the gas-phase oxidative addition of Si2H6 to Ir(acac)(CO)2 to give Ir(SiH3)2(acac)(CO)2 (acac: acetylacetonate) was studied in ωB97X-D3(BJ), where its Hirshfeld charge on the Ir in the product equals 0.10 e.